DFT results

Compound	Case	Method	Remark	Initial-state contribution to the Ga 1s binding energy shift from the average over Ga atoms in the defect-free film [eV]	Change in the atom's initial-state Ga 1s binding energy on introducing the defect [eV]
amorphous InGaO_x (In/Ga = 1/1)	Ga atom (bonded to 5 O; to 4 O without the defect; 3.79 Å from the defect) at an O vacancy with one H 3.3 Å away (charge -1; as H on metal; the missing O was bonded to 1 In and 2 Ga; the metals nearest to the vacant site are In at 1.5 Å, Ga at 1.7 Å, Ga at 2.7 Å, Ga at 3.5 Å and In at 3.7 Å)	r²SCAN	not checked against measurements; a learned potential made the glass; metals trap two of the electrons, and in HSE06 such forms are almost never as stable as charge +1; without the cell's charged background, about 0.2 eV higher per unit of positive charge; with the core hole its sign may differ	-0.17	-0.18
a-InGaZnO4 model prepared by cooling at 270 K/ps	Ga atom (bonded to 4 O; to 5 O without the defect; 2.31 Å from the defect) at an O vacancy with one H 3.0 Å away (charge -1; as H on metal; the missing O was bonded to 1 In, 1 Ga and 1 Zn; the metals nearest to the vacant site are Zn at 1.6 Å, In at 2.0 Å, Ga at 2.5 Å, Zn at 3.1 Å and Zn at 3.5 Å)	r²SCAN	not checked against measurements; a learned potential made the glass; it may ionize in a larger cell; metals trap two of the electrons, and in HSE06 such forms are almost never as stable as charge +1; includes a lasting rearrangement of the glass; without the cell's charged background, about 0.2 eV higher per unit of positive charge; with the core hole its sign may differ	-0.17	0.03
amorphous In-Ga-Zn oxide (In:Ga:Zn = 1:3:2)	Ga atom (bonded to 5 O; 3.01 Å from the defect) at an O vacancy (charge +2; the missing O was bonded to 3 Ga and 1 Zn; nearest metals Ga at 2.1 Å, Ga at 2.3 Å, Ga at 2.3 Å, Zn at 2.4 Å and Ga at 3.0 Å)	r²SCAN	not checked against measurements; a learned potential made the glass; without the cell's charged background, about 0.2 eV higher per unit of positive charge; with the core hole its sign may differ	0.31	0.20
amorphous Ga-Zn oxide (Ga:Zn = 2:1)	Ga atom (bonded to 4 O; 3.17 Å from the defect) at interstitial H (charge -1; as a hydroxyl; nearest metals Ga at 2.4 Å, Zn at 2.7 Å, Ga at 2.7 Å, Ga at 3.0 Å and Zn at 3.1 Å)	r²SCAN	not checked against measurements; a learned potential made the glass; metals trap two of the electrons; without the cell's charged background, about 0.2 eV higher per unit of positive charge; with the core hole its sign may differ	0.54	0.17
amorphous mixed oxide of indium, gallium and zinc in the atomic proportions 1:4:1	Ga atom (bonded to 4 O; 3.60 Å from the defect) at an O vacancy holding two H (charge 0; as two H on metals; the missing O was bonded to 1 In, 1 Ga and 1 Zn; nearest metals Ga at 1.7 Å, Zn at 2.1 Å, In at 2.3 Å, Ga at 3.3 Å and Ga at 3.7 Å)	r²SCAN	not checked against measurements; a learned potential made the glass; with the core hole its sign may differ	0.08	0.03
amorphous InGaO_x (In/Ga = 1/2)	Ga atom (bonded to 4 O; 3.63 Å from the defect) at an O vacancy holding one H (charge +1; as H on metal; the missing O was bonded to 2 Ga; nearest metals Ga at 1.8 Å, Ga at 2.0 Å, Ga at 2.7 Å, In at 3.3 Å and In at 3.6 Å)	r²SCAN	not checked against measurements; a learned potential made the glass; without the cell's charged background, about 0.2 eV higher per unit of positive charge; with the core hole its sign may differ	0.47	0.12
amorphous InGaO_x (In/Ga = 1/5)	Ga atom (bonded to 4 O; to 5 O without the defect; 3.43 Å from the defect) at an O vacancy (charge +2; the missing O was bonded to 1 In and 2 Ga; nearest metals Ga at 2.4 Å, Ga at 2.6 Å, In at 2.6 Å, In at 3.0 Å and Ga at 3.1 Å)	r²SCAN	not checked against measurements; a learned potential made the glass; includes a lasting rearrangement of the glass; without the cell's charged background, about 0.2 eV higher per unit of positive charge; with the core hole its sign may differ	0.39	0.41
amorphous GaZnO_x (Ga/Zn = 1/1)	Ga atom (bonded to 4 O; 3.15 Å from the defect) at interstitial H (charge -1; as H on metal; nearest metals Ga at 1.5 Å, Zn at 2.1 Å, Ga at 2.7 Å, Zn at 2.9 Å and Ga at 3.1 Å)	r²SCAN	not checked against measurements; a learned potential made the glass; usually not the lowest form at this charge; without the cell's charged background, about 0.2 eV higher per unit of positive charge; with the core hole its sign may differ	-0.23	-0.26
amorphous Ga-Zn oxide (Ga:Zn = 1:2)	Ga atom (bonded to 4 O; 3.84 Å from the defect) at an O vacancy with one H 2.8 Å away (charge -1; as H on metal; the missing O was bonded to 3 Ga; the metals nearest to the vacant site are Ga at 1.5 Å, Ga at 1.6 Å, Ga at 2.5 Å, Zn at 3.3 Å and Zn at 3.7 Å)	r²SCAN	not checked against measurements; a learned potential made the glass; metals trap two of the electrons, and in HSE06 such forms are almost never as stable as charge +1; without the cell's charged background, about 0.2 eV higher per unit of positive charge; with the core hole its sign may differ	0.03	0.07
amorphous GaZnO_x (Ga/Zn = 5/1)	Ga atom (bonded to 5 O; to 4 O without the defect; 3.10 Å from the defect) at an O vacancy with one H 2.9 Å away (charge -1; as H on metal; the missing O was bonded to 3 Ga; the metals nearest to the vacant site are Ga at 1.6 Å, Ga at 1.6 Å, Ga at 2.1 Å, Ga at 3.4 Å and Ga at 3.4 Å)	r²SCAN	not checked against measurements; a learned potential made the glass; metals trap two of the electrons; without the cell's charged background, about 0.2 eV higher per unit of positive charge; with the core hole its sign may differ	-0.31	-0.03
amorphous In-Ga-Zn oxide (In:Ga:Zn = 1:3:6)	Ga atom (bonded to 5 O; to 4 O without the defect; 3.46 Å from the defect) at interstitial H (charge -1; as H on metal; nearest metals Zn at 1.7 Å, Zn at 1.9 Å, Zn at 2.0 Å, Zn at 3.1 Å and Zn at 3.4 Å)	r²SCAN	not checked against measurements; a learned potential made the glass; usually not the lowest form at this charge; includes a lasting rearrangement of the glass; without the cell's charged background, about 0.2 eV higher per unit of positive charge; with the core hole its sign may differ	-0.14	-0.23
amorphous mixed oxide of indium, gallium and zinc in the atomic proportions 2:1:3	Ga atom (bonded to 4 O; 3.15 Å from the defect) at an O vacancy holding one H (charge -1; as H on metal; the missing O was bonded to 2 In, 1 Ga and 1 Zn; nearest metals In at 2.0 Å, In at 2.2 Å, Zn at 2.5 Å, Ga at 3.0 Å and Zn at 3.1 Å)	r²SCAN	not checked against measurements; a learned potential made the glass; metals trap two of the electrons, and in HSE06 such forms are almost never as stable as charge +1; without the cell's charged background, about 0.2 eV higher per unit of positive charge; with the core hole its sign may differ	0.26	0.06
amorphous GaZnO_x (Ga/Zn = 1/5)	Ga atom (bonded to 4 O; 2.53 Å from the defect) at interstitial H (charge -1; as a hydroxyl; nearest metals Ga at 2.2 Å, Ga at 2.5 Å, Zn at 2.6 Å, Zn at 2.6 Å and Zn at 2.9 Å)	r²SCAN	not checked against measurements; a learned potential made the glass; it may ionize in a larger cell; metals trap two of the electrons, and in HSE06 such forms are almost never as stable as charge +1; without the cell's charged background, about 0.2 eV higher per unit of positive charge; with the core hole its sign may differ	-0.22	-0.37
amorphous Ga2O3	Ga atom (bonded to 4 O; 3.48 Å from the defect) at an O vacancy (charge +2; the missing O was bonded to 3 Ga; nearest metals Ga at 1.9 Å, Ga at 2.1 Å, Ga at 2.4 Å, Ga at 3.5 Å and Ga at 3.5 Å)	r²SCAN	not checked against measurements; a learned potential made the glass; without the cell's charged background, about 0.2 eV higher per unit of positive charge; with the core hole its sign may differ	-0.10	0.13
amorphous mixed oxide of indium, gallium and zinc in the atomic proportions 2:3:1	Ga atom (bonded to 4 O; 2.40 Å from the defect) at an O vacancy (charge +2; the missing O was bonded to 1 In and 2 Ga; nearest metals Ga at 2.3 Å, Ga at 2.4 Å, In at 2.6 Å, Zn at 2.8 Å and Ga at 3.1 Å)	r²SCAN	not checked against measurements; a learned potential made the glass; includes a lasting rearrangement of the glass; without the cell's charged background, about 0.2 eV higher per unit of positive charge; with the core hole its sign may differ	-0.10	-0.01
amorphous In-Ga oxide (In:Ga = 2:1)	Ga atom (bonded to 4 O; 3.46 Å from the defect) at an O vacancy (charge +2; the missing O was bonded to 1 In and 2 Ga; nearest metals Ga at 2.6 Å, In at 2.7 Å, In at 2.9 Å, Ga at 2.9 Å and Ga at 3.5 Å)	r²SCAN	not checked against measurements; a learned potential made the glass; includes a lasting rearrangement of the glass; without the cell's charged background, about 0.2 eV higher per unit of positive charge; with the core hole its sign may differ	0.24	-0.14
amorphous mixed oxide of indium, gallium and zinc in the atomic proportions 1:1:2	Ga atom (neighbours O at 1.84, 1.85 and 1.88 Å; H at 1.52 Å; nearest metal In at 2.94 Å; 1.52 Å from the defect) at an O vacancy with one H 3.7 Å away (charge -1; as H on metal; the missing O was bonded to 2 Ga and 1 Zn; the metals nearest to the vacant site are Zn at 1.4 Å, In at 1.9 Å, Zn at 2.3 Å, Ga at 3.0 Å and Zn at 3.3 Å)	r²SCAN	not checked against measurements; a learned potential made the glass; metals trap two of the electrons, and in HSE06 such forms are almost never as stable as charge +1; without the cell's charged background, about 0.2 eV higher per unit of positive charge; with the core hole its sign may differ	0.27	0.23
amorphous mixed oxide of indium, gallium and zinc in the atomic proportions 2:1:2	Ga atom (neighbours O at 1.85, 1.85 and 1.86 Å; H at 1.61 Å; nearest metal In at 3.03 Å; 1.61 Å from the defect) at an O vacancy holding one H (charge +1; as H on metal; the missing O was bonded to 2 Ga and 1 Zn; nearest metals Ga at 1.7 Å, Zn at 2.1 Å, Ga at 2.8 Å, Zn at 2.9 Å and In at 3.4 Å)	r²SCAN	not checked against measurements; a learned potential made the glass; includes a lasting rearrangement of the glass; without the cell's charged background, about 0.2 eV higher per unit of positive charge; with the core hole its sign may differ	0.64	0.51
amorphous In-Ga-Zn oxide (In:Ga:Zn = 1:2:1)	Ga atom (bonded to 4 O; to 5 O without the defect; 2.52 Å from the defect) at an O vacancy (charge +2; the missing O was bonded to 2 In, 1 Ga and 1 Zn; nearest metals In at 2.3 Å, In at 2.5 Å, Ga at 2.5 Å, Zn at 2.5 Å and In at 3.3 Å)	r²SCAN	not checked against measurements; a learned potential made the glass; without the cell's charged background, about 0.2 eV higher per unit of positive charge; with the core hole its sign may differ	0.08	0.26
amorphous In-Ga-Zn oxide (In:Ga:Zn = 10:1:1)	Ga atom (bonded to 5 O; 1.35 Å from the defect) at an O vacancy (charge +2; the missing O was bonded to 2 In and 1 Ga; nearest metals Ga at 1.3 Å, In at 2.4 Å, In at 2.5 Å, Zn at 2.9 Å and In at 3.3 Å)	r²SCAN	not checked against measurements; a learned potential made the glass; includes a lasting rearrangement of the glass; without the cell's charged background, about 0.2 eV higher per unit of positive charge; with the core hole its sign may differ	-0.31	-0.10
amorphous mixed oxide of indium, gallium and zinc in the atomic proportions 3:2:1	Ga atom (neighbours O at 1.80, 1.82, 1.88 and 1.95 Å; nearest metal In at 2.98 Å; 2.46 Å from the defect) at interstitial H (charge +1; as a hydroxyl; nearest metals Ga at 2.5 Å, In at 2.6 Å, In at 2.7 Å, In at 2.8 Å and In at 2.8 Å)	r²SCAN	not checked against measurements; a learned potential made the glass; without the cell's charged background, about 0.2 eV higher per unit of positive charge; with the core hole its sign may differ	0.37	0.50
amorphous In-Ga-Zn oxide (In:Ga:Zn = 5:1:6)	Ga atom (bonded to 4 O; 2.94 Å from the defect) at interstitial H (charge +1; as a hydroxyl; nearest metals In at 2.6 Å, In at 2.7 Å, In at 2.7 Å, Zn at 2.9 Å and Ga at 2.9 Å)	r²SCAN	not checked against measurements; a learned potential made the glass; includes a lasting rearrangement of the glass; without the cell's charged background, about 0.2 eV higher per unit of positive charge; with the core hole its sign may differ	0.41	0.15
amorphous InGaO_x (In/Ga = 3/1)	Ga atom (bonded to 4 O; 3.77 Å from the defect) at an O vacancy holding one H (charge +1; as H on metal; the missing O was bonded to 4 In; nearest metals In at 2.0 Å, In at 2.2 Å, In at 2.4 Å, In at 2.6 Å and In at 3.3 Å)	r²SCAN	not checked against measurements; a learned potential made the glass; without the cell's charged background, about 0.2 eV higher per unit of positive charge; with the core hole its sign may differ	-0.09	0.09